According to PBEsol on HSE06 geometries, the Li–vacancy complex (Li_i–Va_Si) in diamond cubic Si (charge +1, spin 1, about Cs symmetry, nucleus: Si with 4 Si at 2.35 to 2.36 Å, 3.66 Å from the atom with the most spin, mean of 2 alike) (remark: the isotropic part lacks core polarization) has an isotropic hyperfine constant a(²⁹Si) of -6.84 MHz and an anisotropic part b of the silicon-29 hyperfine interaction (where A∥ = a + 2b) of -2.06 MHz.